1. Fe₆SiB₂ [Immm]: r2SCAN meta-GGA total magnetic moment per atom 1.5 μB/atom
2. NdRhGe₃ [I4mm]: r2SCAN meta-GGA bulk modulus 108 GPa
3. K₄Pt₃S₅ [P6₃/mcm]: r2SCAN meta-GGA formation energy per atom -1.0 eV/atom
4. CdNi₂O₄ [R3̄m]: r2SCAN meta-GGA crystal density 6.41 g/cm³, ΔE vs. competing phases 20 meV atom⁻¹, crystal binding energy relative to isolated atoms 4.22 eV/atom, N(EF) 0.34 per eV per atom
5. GaAl₄ [R3̄m]: revTPSS crystal density 3.61 g/cm³, N(EF) 0.39 per eV per atom
6. Bi2Ta8O7 [I4/mmm]: r2SCAN meta-GGA crystal density 11.93 g/cm³, crystal binding energy relative to isolated atoms 6.89 eV/atom, N(EF) 0.303 per eV per atom
7. NaBaI₃ [Pnma], temperature: 300: Boltzmann equation in PET-MAD, on a structure that the potential relaxed and DFT didn't MLIP-predicted mean relative line width of the phonon modes at 300 K from the Peierls-Boltzmann equation 9.20 %
8. Lu₂ScGaO₆ [P2₁/c]: MPB, on r2SCAN with the gap of HSE06 shortest wavelength with anomalous dispersion in a waveguide 517 nm
9. NaMg₇V₂O₉F [P4/mmm]: r2SCAN meta-GGA formation energy per atom -2.8 eV/atom
10. Sc₂BS [R3̄m]: r2SCAN meta-GGA modulus of elasticity in shear 60 GPa, E-modulus 153 GPa
11. CuZn2Ga [Pmm2]: r2SCAN+rVV10 crystal density 8.05 g/cm³, ΔE vs. competing phases 82 meV atom⁻¹, crystal binding energy relative to isolated atoms 2.64 eV/atom, N(EF) 0.23 per eV per atom
12. AgInGeTe₄ [I4̄]: r2SCAN meta-GGA bulk modulus 25 GPa
13. Ba2IrH5 [P4/nmm]: r2SCAN meta-GGA modulus of elasticity in shear 19 GPa, E-modulus 50 GPa
14. CsSc₂TaO₆ [R3̄]: r2SCAN meta-GGA modulus of elasticity in shear 29 GPa, E-modulus 76 GPa
15. Li₄Al₄Ti₂Nb₄WO₂₅ [P1]: r2SCAN meta-GGA (remark: without LO-TO splitting) highest Γ-point phonon frequency 1033 1/cm
16. RbCrTiV₂O₈ [Cm]: r2SCAN+U modulus of elasticity in shear 32 GPa, E-modulus 82 GPa
17. Fe₈Co₃Ni [P3̄m1]: r2SCAN meta-GGA volume 11 Å³/atom
18. Ba4Mg2B3C9O15N9 [R3]: HSE06 hybrid DFT formation energy per atom -1.6 eV/atom
19. RbKAs [R-3m], (0001) surface: r2SCAN meta-GGA ionization potential (IP) 1.4 eV
20. LuCoGe [P6̄2m]: r2SCAN meta-GGA formation energy per atom -0.6 eV/atom
21. ZnB2Se4 [I-42m]: r2SCAN+rVV10 bulk modulus 76 GPa
22. Cs₂MgTe₂ [Cmc2₁]: r2SCAN+rVV10 static dielectric constant 8
23. Ta₃C₂ [R3̄c]: r2SCAN, intrinsic part, bands filled at 300 K spin-Hall conductivity (SHC) at the r²SCAN level -767 ħ/e S/cm, unconventional spin Hall conductivity (r²SCAN, spin polarisation along the spin flow) 329 ħ/e S/cm
24. PbHfS₃ [Pnma]: r2SCAN+rVV10 total magnetic moment per atom 0.0 μB/atom
25. Dy2O2S [P-3m1]: HSE06 hybrid DFT (remark: 4f levels left out) computed bandgap energy 4.1 eV
26. IrAsTe [P2₁3]: r2SCAN+rVV10 formation energy per atom -0.5 eV/atom
27. MgRu [P4/mmm]: r2SCAN, from the Fermi surface mean free-carrier plasma frequency ωpl 5.93 eV
28. Cr2Mn3As3 [I4/mmm]: r2SCAN meta-GGA crystal density 6.06 g/cm³, ΔE vs. competing phases 59 meV atom⁻¹, crystal binding energy relative to isolated atoms 3.47 eV/atom, N(EF) 0.32 per eV per atom
29. LiCu2VSe4 [P-42m]: r2SCAN meta-GGA electronic contribution to the dielectric constant from r2SCAN 5.93
30. LiZr3TaN6 [Fdd2]: Meep, on r2SCAN with the gap of HSE06 wire grid polarizer contrast ratio at 248 nm 28.7 dB, transmittance of the wire-grid polariser at a wavelength of 248 nm 47 %
31. YGeTe₃ [R3̄]: r2SCAN meta-GGA volume 35 Å³/atom
32. IrV(BO₃)₂ [R3̄]: r2SCAN+U bulk modulus 222 GPa